Relaxed structures from a DFT study of an ordered monolayer of the carboxylic acid C7H6O2 (R-COOH → RCOO* + ½ H2, R = phenyl) on bare NiAl(110)

They can include metastable forms, forms that only their symmetry keeps from distorting, and reference structures, such as a clean host or a free molecule. Many lattices were held, and may come from another functional. Learned potentials proposed many of the starting structures, and made any amorphous part.

A slab (16 Al, 14 C, 10 H, 16 Ni and 4 O atoms), relaxed in rev-vdW-DF2 with the first 16 atoms held:
60
Lattice="5.7149 0 0 0 8.0821 0 0 0 30" pbc="T T F"
Al 1.429 0 1
Al 4.286 0 1
Ni 0 2.021 1
Ni 2.857 2.021 1
Al 1.429 4.041 1
Al 4.286 4.041 1
Ni 0 6.062 1
Ni 2.857 6.062 1
Ni 0 0 3.021
Ni 2.857 0 3.021
Al 1.429 2.021 3.021
Al 4.286 2.021 3.021
Ni 0 4.041 3.021
Ni 2.857 4.041 3.021
Al 1.429 6.062 3.021
Al 4.286 6.062 3.021
Al 4.286 -0.001 5.013
Ni 0.001 2.019 5.043
Al 1.427 4.04 5.018
Al 4.287 4.04 5.014
Ni 2.857 6.06 5.043
Al 1.431 8.081 5.019
Ni 2.859 2.021 5.119
Ni 5.713 6.062 5.121
Ni 5.71 0.026 6.88
Ni 5.707 4.008 6.885
Ni 2.862 4.067 6.878
Ni 2.868 8.049 6.885
Al 1.422 2.014 7.332
Al 1.438 6.055 7.331
Al 4.294 2.006 7.36
Al 4.28 6.046 7.362
O 3.98 2.029 9.228
O 1.72 2.151 9.19
O 4.596 6.06 9.231
O 1.141 6.185 9.191
C 2.845 2.18 9.811
C 0.017 6.211 9.812
H 0.889 3.382 11.194
H 1.974 7.415 11.193
C 2.831 2.442 11.263
C 0.034 6.471 11.266
H 4.776 1.562 11.605
H 3.806 5.587 11.611
C 1.73 3.101 11.833
C 1.135 7.132 11.834
C 3.925 2.073 12.063
C 4.657 6.099 12.067
C 1.734 3.409 13.192
C 1.133 7.441 13.193
C 3.904 2.35 13.428
C 4.68 6.376 13.433
H 0.89 3.954 13.625
H 1.976 7.986 13.624
C 2.816 3.026 13.991
C 0.053 7.055 13.994
H 4.747 2.044 14.053
H 3.839 6.069 14.059
H 2.813 3.259 15.059
H 0.057 7.287 15.062

A slab (16 Al, 14 C, 10 H, 16 Ni and 4 O atoms), relaxed in rev-vdW-DF2 with the first 16 atoms held:
60
Lattice="-5.7149 4.0411 0 -5.7149 -4.0411 0 0 0 30" pbc="T T F"
Ni -5.715 -2.02 1
Ni -2.857 -2.02 1
Al -10.001 0 1
Al -7.144 0 1
Al -4.286 0 1
Al -1.429 0 1
Ni -5.715 2.021 1
Ni -2.857 2.021 1
Al -7.144 -2.021 3.021
Al -4.286 -2.021 3.021
Ni -8.572 0 3.021
Ni -5.715 0 3.021
Ni -2.857 0 3.021
Ni 0 0 3.021
Al -7.144 2.021 3.021
Al -4.286 2.021 3.021
Al -10.007 -0.003 5.01
Al -7.137 -0.002 5.008
Al -4.292 -0.002 5.01
Al -1.422 -0.002 5.008
Ni -5.715 -2.022 5.053
Ni -8.572 2.018 5.097
Ni -5.716 2.02 5.052
Ni -2.857 2.018 5.097
Ni -8.568 -0.004 6.85
Ni -5.716 -0.008 6.9
Ni -2.854 -0.004 6.85
Ni -5.717 4.033 6.901
Al -7.123 -2.038 7.347
Al -4.302 -2.03 7.337
Al -7.123 2.003 7.345
Al -4.302 2.011 7.336
O -7.438 -2.019 9.212
O -3.982 -1.893 9.195
O -7.439 2.015 9.21
O -3.982 2.149 9.194
C -8.568 -1.869 9.806
C -2.852 -1.873 9.805
H -4.809 -0.722 11.233
H -4.814 3.326 11.223
C -8.571 -1.62 11.26
C -2.851 -1.628 11.26
H -6.606 -2.458 11.561
H -6.601 1.572 11.551
C -9.682 -0.999 11.853
C -3.959 -1.007 11.859
C -7.462 -1.978 12.041
C -7.454 2.053 12.036
C -9.674 -0.728 13.219
C -3.945 -0.738 13.225
C -7.477 -1.735 13.413
C -7.464 2.294 13.408
H -10.524 -0.213 13.675
H -4.793 -0.224 13.685
H -6.625 -2.035 14.027
C -8.578 -1.104 14.002
C -2.846 -1.116 14.002
H -6.609 1.992 14.017
H -8.578 -0.897 15.075
H -2.841 -0.91 15.076

A slab (16 Al, 14 C, 10 H, 16 Ni and 4 O atoms), relaxed in rev-vdW-DF2 with the first 16 atoms held:
60
Lattice="2.8575 8.0821 0 -5.7149 0 0 0 0 30" pbc="T T F"
Al -4.286 0 1
Al -1.429 0 1
Ni -2.857 2.021 1
Ni 0 2.021 1
Al -1.429 4.041 1
Al 1.429 4.041 1
Ni -2.858 6.062 1
Ni 0 6.062 1
Ni -2.857 0 3.021
Ni 0 0 3.021
Al -4.286 2.021 3.021
Al -1.429 2.021 3.021
Ni -2.857 4.041 3.021
Ni 0 4.041 3.021
Al -1.429 6.062 3.021
Al 1.429 6.062 3.021
Al -1.427 -0.001 5.004
Ni 0 2.012 5.045
Al -1.427 4.04 5.016
Al 1.429 4.04 5.008
Al -1.432 8.081 5.021
Ni -2.858 2.028 5.12
Ni -2.856 6.069 5.053
Ni 0.002 6.052 5.119
Ni 0.012 4.004 6.878
Ni -2.867 4.069 6.874
Ni 0.018 8.079 6.862
Ni 2.835 8.078 6.902
Al -1.417 2.017 7.343
Al -1.444 6.063 7.332
Al -4.303 1.992 7.358
Al 1.44 6.051 7.366
O -3.994 2.044 9.227
O -1.736 2.185 9.196
O 1.116 6.006 9.232
O -1.143 6.131 9.194
C -2.862 2.209 9.813
C -0.021 6.113 9.82
H -0.859 3.305 11.215
C -2.847 2.469 11.265
C -0.043 6.258 11.289
H -2.033 7.087 11.297
H -4.84 1.711 11.583
H -3.774 5.446 11.56
C -1.712 3.052 11.849
C -1.177 6.8 11.913
C -3.963 2.157 12.056
C 1.071 5.882 12.056
C -1.696 3.324 13.215
C -1.184 6.991 13.292
C -3.927 2.399 13.427
C 1.044 6.052 13.439
H -0.825 3.81 13.659
H -2.057 7.441 13.771
H -4.786 2.132 14.047
C -2.797 2.983 14.008
H 1.902 5.737 14.036
C -0.076 6.618 14.057
H -2.778 3.182 15.083
H -0.085 6.767 15.14

A slab (20 Al, 14 C, 10 H, 20 Ni and 4 O atoms), relaxed in rev-vdW-DF2 with the first 20 atoms held:
68
Lattice="-8.5724 8.0821 0 -2.8575 -4.0411 0 0 0 30" pbc="T T F"
Ni -2.857 -2.02 1
Al -4.286 0 1
Al -1.429 0 1
Ni -8.572 2.021 1
Ni -5.715 2.021 1
Ni -2.858 2.021 1
Al -10.001 4.041 1
Al -7.144 4.041 1
Al -4.286 4.041 1
Ni -8.572 6.062 1
Al -4.286 -2.021 3.021
Al -1.429 -2.021 3.021
Ni -5.715 0 3.021
Ni -2.857 0 3.021
Ni 0 0 3.021
Al -7.144 2.021 3.021
Al -4.286 2.021 3.021
Ni -8.572 4.041 3.021
Ni -5.715 4.041 3.021
Al -7.144 6.062 3.021
Ni -2.865 -2.025 5.032
Al -7.143 0.001 5.01
Al -4.284 0 5.039
Al -1.42 -0.002 5.025
Ni -5.714 2.021 5.038
Al -10.011 4.043 5.024
Al -7.146 4.042 5.04
Ni -8.565 6.067 5.032
Ni -8.572 2.024 5.15
Ni -2.857 2.017 5.15
Ni -2.857 -4.041 6.943
Ni -5.742 0.027 6.903
Ni -2.832 -0.024 6.903
Ni -5.686 4.016 6.901
Ni -8.601 4.066 6.903
Al -1.429 -2.02 7.197
Al -4.257 -1.999 7.378
Al -7.134 2.031 7.37
Al -4.294 2.014 7.371
Al -7.173 6.041 7.375
O -4.572 -2.066 9.239
O -3.974 1.87 9.226
O -7.456 2.17 9.223
O -6.857 6.09 9.235
C -2.842 1.801 9.832
C -8.588 2.21 9.832
H -4.966 1.107 11.315
C -2.839 1.46 11.268
C -8.59 2.49 11.281
H -6.47 2.883 11.337
H -3.562 -2.343 11.481
H -7.861 6.234 11.491
C -4.045 1.113 11.901
C -7.389 2.828 11.926
C -1.635 1.435 11.988
C -6.934 6.491 12.007
C -4.045 0.755 13.246
C -1.644 1.079 13.335
C -7.388 3.111 13.288
C -9.782 2.731 13.371
H -4.982 0.471 13.732
H -6.454 3.387 13.785
H -3.564 -2.974 13.897
H -7.857 6.73 13.938
C -2.846 0.739 13.965
C -8.583 3.059 14.013
H -2.847 0.455 15.02
H -8.581 3.282 15.083

A slab (20 Al, 14 C, 10 H, 20 Ni and 4 O atoms), relaxed in rev-vdW-DF2 with the first 20 atoms held:
68
Lattice="2.8575 8.0821 0 -5.7149 4.0411 0 0 0 30" pbc="T T F"
Ni -2.857 2.021 1
Ni 0 2.021 1
Al -4.286 4.041 1
Al -1.429 4.041 1
Al 1.429 4.041 1
Ni -2.857 6.062 1
Ni 0 6.062 1
Al -1.429 8.082 1
Al 1.429 8.082 1
Ni -2.858 10.103 1
Ni 0 0 3.021
Al -1.429 2.021 3.021
Ni -2.857 4.041 3.021
Ni 0 4.041 3.021
Al -4.286 6.062 3.021
Al -1.429 6.062 3.021
Al 1.429 6.062 3.021
Ni -2.857 8.082 3.021
Ni 0 8.082 3.021
Al -1.429 10.103 3.021
Al -4.274 4.043 5.026
Al -1.433 4.043 5.006
Al 1.429 4.041 5.036
Ni -2.862 6.058 5.028
Ni 0.006 6.066 5.029
Al -1.424 8.081 5.009
Al 1.415 8.082 5.023
Ni -2.859 2.022 5.083
Ni -0.011 2.026 5.125
Ni -2.846 10.098 5.124
Ni -0.004 0.002 6.861
Ni -2.825 4.029 6.924
Ni -0.031 4.056 6.894
Ni -2.826 8.066 6.896
Ni -0.025 8.094 6.926
Al -1.427 6.062 7.2
Al -4.248 6.063 7.33
Al 1.391 6.054 7.332
Al -1.436 2.002 7.41
Al -1.418 10.118 7.393
O 1.673 6.047 9.191
O -4.518 6.107 9.189
O -1.786 10.244 9.241
O -1.059 1.921 9.265
C 0.089 2.002 9.838
C -2.931 10.208 9.825
C 0.148 2.038 11.311
H -3.485 6.644 11.346
C -2.982 10.322 11.295
H 0.653 5.716 11.402
H -3.781 2.862 11.462
H -1.914 1.456 11.554
C 1.534 6.011 11.976
C -4.365 6.423 11.953
C -1.838 10.71 12.011
C -0.996 1.745 12.07
C -4.319 6.497 13.342
C 1.491 6.104 13.364
C -1.895 10.819 13.398
C -0.937 1.805 13.459
H -3.391 6.788 13.84
H 0.564 5.874 13.895
H -3.871 3.066 13.952
H -1.821 1.557 14.051
C 0.254 2.17 14.097
C -3.083 10.528 14.076
H 0.294 2.226 15.187
H -3.123 10.61 15.165

A slab (20 Al, 14 C, 10 H, 20 Ni and 4 O atoms), relaxed in rev-vdW-DF2 with the first 20 atoms held:
68
Lattice="-8.5724 8.0821 0 -2.8575 -4.0411 0 0 0 30" pbc="T T F"
Ni -2.857 -2.02 1
Al -4.286 0 1
Al -1.429 0 1
Ni -8.572 2.021 1
Ni -5.715 2.021 1
Ni -2.858 2.021 1
Al -10.001 4.041 1
Al -7.144 4.041 1
Al -4.286 4.041 1
Ni -8.572 6.062 1
Al -4.286 -2.021 3.021
Al -1.429 -2.021 3.021
Ni -5.715 0 3.021
Ni -2.857 0 3.021
Ni 0 0 3.021
Al -7.144 2.021 3.021
Al -4.286 2.021 3.021
Ni -8.572 4.041 3.021
Ni -5.715 4.041 3.021
Al -7.144 6.062 3.021
Al -4.286 0 5.016
Al -1.428 0.004 5.04
Ni -8.559 2.023 5.033
Ni -2.858 2.021 5.026
Al -9.997 4.039 5.023
Al -7.148 4.044 5.024
Al -4.287 4.039 5.04
Ni -8.586 6.059 5.033
Ni -2.866 -2.015 5.156
Ni -5.704 2.015 5.156
Ni -5.69 -0.051 6.907
Ni -2.882 0.051 6.907
Ni -11.407 4.033 6.907
Ni -8.574 4.042 6.933
Ni -5.736 4.049 6.907
Al -7.144 6.061 7.179
Al -7.178 2.005 7.324
Al -9.967 6.081 7.328
Al -4.286 -2.028 7.443
Al -4.287 2.029 7.444
O -1.63 -1.938 9.181
O -6.946 1.922 9.176
O -3.887 -1.999 9.304
O -4.69 1.978 9.305
C -5.852 1.884 9.848
C -2.725 -1.93 9.852
C -2.62 -1.828 11.321
H -8.113 1.536 11.262
C -5.962 1.707 11.308
H -9.038 6.377 11.294
H -4.745 -1.904 11.618
H -3.84 1.808 11.623
C -1.356 -1.717 11.925
C -7.226 1.535 11.898
C -3.776 -1.834 12.113
C -4.81 1.691 12.107
C -1.258 -1.617 13.31
C -7.329 1.356 13.275
C -3.671 -1.743 13.499
C -4.92 1.522 13.484
H -8.311 1.208 13.731
H -8.848 6.565 13.779
H -4.573 -1.743 14.114
C -2.413 -1.634 14.099
C -6.178 1.356 14.071
H -4.021 1.504 14.104
H -2.332 -1.557 15.186
H -6.262 1.218 15.151
